First-principles data

Crystal & System & Method & Remark & Stable charge with the Fermi level at the VBM of orthorhombic Hf0.5Zr0.5O2 [e] & Stable charge with the Fermi level at the CBM of orthorhombic Hf0.5Zr0.5O2 [e] \\
\hline
O vacancy near the o-Hf0.5Zr0.5O2(100)/a-Al2O3 interface & 2.1 Å into the orthorhombic Hf0.5Zr0.5O2 from interface 2, at a site bonded to 1 Hf + 2 Zr & HISS & one site in one model; shallow levels aren't counted & 2 & -2 \\
Hf on Si's site near the interface of orthorhombic Hf0.5Zr0.5O2(100) on amorphous SiO2 & 2.1 Å into the amorphous SiO2 from interface 2, at a site bonded to 4 O & HSE & one site in one model; shallow levels aren't counted; includes a wider rearrangement of the stack; a more oxidized form may be more stable; its depth differs with its charge & 4 & 0.00 \\